Computed values

With DFT-PBEsol, we obtain for a (100) slab of orthorhombic TiSe (titanium monoselenide) [No. 62] (9.6 Å thick layer) a calculated band gap of 0.0 eV. Calculations on rhombohedral Sn3SiGeC3 [No. 160] with DFT-HSE06 yield a calculated band gap of 0.2 eV. Calculations on a two-dimensional structure of monoclinic ZrSn3S8 [No. 10] (2 ML) with r²SCAN+D3(BJ) yield a calculated band gap of 1.1 eV. As measured, bulk InN (zincblende, F-43m) has a band gap of 0.61 eV (direct). With DFT-PBE, we obtain for the zincblende indium nitride(110) surface (14.3 Å thick layer) a calculated band gap of 0.3 eV.